Simulation summary

When an extra Ru atom in amorphous sp²-bonded BN (charge +1, Fermi level at mid-gap, mean over cells' lowest sites) is calculated with DD-PBE0 on r2SCAN geometries (remark: not checked against measurements; the glass is a bond-switching model; the glass settled further in some cells; this method may prefer other sites), the dissolution energy with respect to a free Ru atom is -3.28 eV.
We ran DFT-r2SCAN on the bound H–vacancy pair, with the vacancy on the Ni site, in NiAl intermetallic in Pm-3m (H next to 1 Ni, including the vacancy's formation, H taken from H2 gas, removed Ni referred to the pure element) (remark: not checked against measurements) and found that its dissolution energy neglecting zero-point vibrations is 1.49 eV and its ZPE-corrected solution energy is 1.54 eV.